Formula & Symmetry & System & Functional & Remark & Result \\
\hline
pristine Au(111) slab & - & band of the symmetric N-C stretch of CH3 bonded to N (one mode per cell) at the reacting site after the step SiMe3(NMe2) → SiMe3* + NMe2*, 1.2 nm² cell & DFT (PBEsol) & not checked against measurements; the real surface's full reconstruction is left out; the product may have lower forms & infrared intensity (per cell, field normal to the surface) 10 km/mol \\
tetragonal titanium trialuminide (TiAl$_{3}$) & I4/mmm & diffusion of interstitial Br, at rest Br takes a site of Al and pushes that atom out, in the slowest direction, along [001] & r2SCAN+rVV10 + harmonic transition-state theory on rescaled r2SCAN geometries and vibrations & not checked against measurements; one saddle of the network is mostly a move of host atoms, with an assumed prefactor; most of the impurity would be trapped at vacancies, so a measured diffusivity would be lower & log10 of the diffusivity in m²/s (100 °C) -25.6; log10 of the diffusivity in m²/s (400 °C) -17.6; log10 of the diffusivity in m²/s (800 °C) -14.0; activation energy of diffusion (Arrhenius slope at 400 °C) 1.31 eV; log10 of the diffusion prefactor D0 in m²/s (400 °C) -7.8 \\
amorphous indium gallium zinc oxide with an atomic ratio of In:Ga:Zn = 1:2:1 & - & O atom (bonded to 1 In and 2 Ga; 2.86 Å from the defect) at interstitial H (charge -1; as a hydroxyl; nearest metals Ga at 2.2 Å, Zn at 2.4 Å, Zn at 2.5 Å, Ga at 2.5 Å and Zn at 2.6 Å) & r2SCAN meta-GGA & not checked against measurements; a learned potential made the glass; metals trap two of the electrons, and in HSE06 such forms are almost never as stable as charge +1; includes a lasting rearrangement of the glass; without the cell's charged background, about 0.2 eV higher per unit of positive charge; with the core hole its sign may differ & initial-state O 1s binding-energy shift (relative to its element's mean in the defect-free film) 0.15 eV; initial-state O 1s binding-energy shift (relative to the same atom without the defect) 0.16 eV \\
orthorhombic diantimony triselenide & Pnma & Au on the Sb site, on the 4c site with 6 Se neighbours at a mean 2.95 Å & r2SCAN+rVV10 & - & distance from the Au atom to its nearest neighbour, Se (charge +4) 2.46 Å; displacement of the Au atom from the lattice site (charge +4) 0.70 Å; distance from the Au atom to its nearest neighbour, Se (charge 0) 2.49 Å; displacement of the Au atom from the lattice site (charge 0) 1.00 Å; distance from the Au atom to its nearest neighbour, Se (charge -1) 2.54 Å; displacement of the Au atom from the lattice site (charge -1) 1.04 Å \\
Ru & P63/mmc & H-S pair (interstitial H and S on Ru's site), 96-site supercell, 3.71 Å apart, sharing no host neighbours, H beside 6 Ru & PBEsol on rescaled r2SCAN geometries & not checked against measurements & binding energy (positive if they attract) 0.042 eV \\
gas-phase ligand-exchange reaction IrCl3 + SiH3N(CH3)2 → Ir(N(CH3)2)Cl2 + SiH3Cl & - & - & ωB97X-D3(BJ) & - & reaction entropy at 298 K and 1 bar -29.7 J/(mol K); zero-point contribution to the reaction enthalpy 0.9 kJ/mol \\
a free-standing (010) film of 6 cation layers cut from polar orthorhombic (Pca21) HfO2 & - & polar axis c, 2×1 cell, bare, doped with 1 Al for Hf and 1 interstitial H per 53 Å² cell, dopants in the outermost cation layer at the face with the higher vacuum level before doping & r2SCAN+rVV10 & not checked against measurements; the k-mesh can miss a band edge & ionisation energy (face with the higher vacuum level before doping) 7.19 eV; ionisation energy (face with the lower vacuum level before doping) 8.12 eV; electron affinity (face with the higher vacuum level before doping) 2.81 eV; electron affinity (face with the lower vacuum level before doping) 3.73 eV; computed band gap (counting any surface states) 4.39 eV \\
V_O+H near the interface of the HfO$_{2}$/SiO$_{2}$/Si(001) stack (model 2) & - & 0.8 Å into the amorphous SiO2 from interface 1, the upper (001) face of Si against SiO2 & r2SCAN meta-GGA & one site in one model; a metastable level in HSE06; the passivant doesn't stay bonded at the defect; includes a wider rearrangement of the stack; its depth differs with its charge; the same calculation in HSE06 missed its lab check & transition level above valence band of Si (0/-1) 0.18 eV \\
non-crystalline In-Zn oxide of metal composition In:Zn = 5:1 & - & O atom (bonded to 4 In at 2.07 to 2.37 Å), defect-free, quenched sample 4 & r2SCAN meta-GGA & such values missed their lab check; a learned potential made the glass & quadrupole coupling C_Q of ¹⁷O 2.21 MHz; field-gradient asymmetry η 0.58 \\
CH$_{3}$CH$_{2}$CH$_{2}$CH$_{2}$* → CH$_{3}$CH$_{2}$CH$_{2}$CH* + H* on Co/Si-terminated CoSi$_{2}$(110) & - & - & harmonic transition-state theory on optB88-vdW//rev-vdW-DF2 & the same calculation in rev-vdW-DF2 missed its lab check on barriers; the barrier may be too low, as DFT didn't follow the whole path & log10 of the forward rate constant in s⁻¹ (200 °C) 6.2; log10 of the forward rate constant in s⁻¹ (300 °C) 7.4; log10 of the forward rate constant in s⁻¹ (400 °C) 8.3; log10 of the backward rate constant in s⁻¹ (300 °C, per site at unit coverages) 7.3 \\
surface reaction SiHCl$_{3}$_ad → SiHCl$_{2}$_ad + Cl_ad on Si-terminated MoSi$_{2}$(112) (tetragonal phase) in the presence of 19.4 coadsorbed Mo per nm² & - & 1.24 nm² cell & optB88-vdW//rev-vdW-DF2 & the same calculation in rev-vdW-DF2 missed its lab check on clean surfaces' barriers; the surface itself rearranges; the layer rearranges into a lower form than its reference; a pose with a barely broken bond is lower; an adsorbed state may be short-lived; no saddle was found on the path; further bonds break past the saddle & energy of the proposed path's top above the separately adsorbed products 3.53 eV \\
amorphous indium gallium zinc oxide with an atomic ratio of In:Ga:Zn = 3:1:1 & - & In atom (bonded to 6 O; to 5 O without the defect; 2.68 Å from the defect) at interstitial H (charge -1; as a hydroxyl; nearest metals Zn at 2.4 Å, In at 2.6 Å, Ga at 2.6 Å, In at 2.7 Å and In at 2.9 Å) & HSE06 on r2SCAN geometries & such values missed their lab check, which had only other elements; a learned potential made the glass; metals trap two of the electrons, and in HSE06 such forms are almost never as stable as charge +1; includes a lasting rearrangement of the glass; the sign means little, as η is near 1 & quadrupole coupling C_Q of ¹¹⁵In -139 MHz \\
hexagonal germanium(IV) oxide & - & Hf–Al complex (Hf$_{Ge}$–Al$_{Ge}$), charge 0, spin 1/2, about C1 symmetry & PBEsol on HSE06 geometries & HSE06, which gave the structure, may spread the hole too far & net spin on all the Al atoms -0.01 electrons; net spin on all the Ge atoms 0.00 electrons; net spin on all the Hf atoms 0.00 electrons; net spin on all the O atoms 1.02 electrons \\
(101)-oriented alpha-cristobalite SiO$_{2}$ with a silanol number of 4.9 OH/nm2 (all single silanols) & - & reaction O-H* + SiHMe3 → O-SiMe3* + H2 (first ligand exchange), 1.63 nm² cell & HSE06-D3(BJ)//r2SCAN+rVV10 with a ωB97M-V cluster correction & not checked against measurements & adsorption energy before reaction (negative if bound) -0.45 eV; reaction energy (from the separated reactants to the separated products) -1.42 eV; reaction energy (from the separated reactants to the adsorbed products, before desorption) -1.50 eV; desorption energy of the gaseous product 0.08 eV \\
wurtzite aluminium nitride & - & Y–B complex (Y$_{Al}$–B$_{Al}$), charge -1, spin 1/2, about Cs symmetry, nucleus: Al with 4 N at 1.88 to 1.92 Å and 1 B at 2.39 Å, 2.39 Å from the atom with the most spin, mean of 2 alike & HSE06 hybrid DFT & the isotropic part lacks core polarization & isotropic ²⁷Al hyperfine coupling a -9.15 MHz; axial ²⁷Al hyperfine coupling b (A∥ = a + 2b) 7.66 MHz \\
rhombohedral lanthanum aluminium oxide & - & Bi on the La site & HSE06 hybrid DFT & a less sure level; a charge may not be stable & zero phonon line (hole capture at charge -1) 4.96 eV; relaxation energy (hole capture at charge -1) 1.16 eV; mean phonon energy (hole capture at charge -1) 60 meV; classical barrier to nonradiative capture (hole capture at charge -1) 3.09 eV; emission peak if radiative (hole capture at charge -1) 3.79 eV; emission width at 300 K (hole capture at charge -1) 0.69 eV \\